Simulation summary

crystal	symmetry	method	result
ScHf₅	P6̄2m	DFT (r2SCAN)	distance between nearest hafnium atoms 3.12 Å; shortest Sc–Hf distance 3.15 Å
NiSeS	P3m1	r²SCAN+rVV10	average volume of nickel atoms by Bader partitioning 9.8 Å3; average volume of selenium atoms by Bader partitioning 20.8 Å3; average volume of sulfur atoms by Bader partitioning 19.4 Å3
AuCr(SO₄)₂	C2/m	hybrid DFT (HSE06)	theoretical direct band gap 3.53 eV; theoretical band gap including spin-orbit coupling 3.24 eV
Ti2Ni-type Mg₂Pd	-	DFT (r2SCAN)	wavelength of the dip in R(λ) 460 nm; reflectivity at the dip 57 %